DFT results

* Te-site-doped CdTe (F-43m) with 9.0×10²⁰ Br atoms per cm³ (6.25% of that sublattice), periodic array of neutral dopants, at the undoped r2SCAN+rVV10 lattice, no spin-orbit coupling: LAK on r²SCAN geometries (remark: the same calculation in HSE06 missed its lab check; the Fermi level is uncertain; the sampled k-points may miss some valleys) Fermi energy measured from the top of the valence band 2.388 eV, optical band gap widening 1.089 eV
* tungsten-doped anatase TiO<sub>2</sub> (I41/amd), 3.12% Ti-site substitution, 9.1×10²⁰ cm⁻³, periodic array of neutral dopants, at the undoped r2SCAN lattice, no spin-orbit coupling: LAK on r²SCAN geometries (remark: the same calculation in HSE06 missed its lab check; the band is ill-defined at some k-points; the Fermi level is uncertain) Fermi energy measured from the top of the valence band 3.257 eV
* P63mc phase of GaN incorporating 2.7×10²¹ Hf atoms per cm³ in place of 6.25% of its Ga atoms, periodic array of neutral dopants, at the undoped r2SCAN lattice, no spin-orbit coupling: HSE06 on r²SCAN geometries (remark: this method missed its lab check; the Fermi level is uncertain) Fermi energy measured from the top of the valence band 4.934 eV, optical band gap widening 2.074 eV
* InGaZnO<sub>4</sub>:Ta (R3m) at a doping concentration of 4.9×10²⁰ cm⁻³ (4% of Ga replaced), crystal with Ga and Zn in separate layers, periodic array of neutral dopants, at the undoped r2SCAN lattice, no spin-orbit coupling: LAK on r²SCAN geometries (remark: the same calculation in HSE06 missed its lab check) Fermi energy measured from the top of the valence band 3.066 eV, optical band gap widening 1.098 eV, electron optical effective mass 0.422 m₀, unscreened plasma frequency 1.79 eV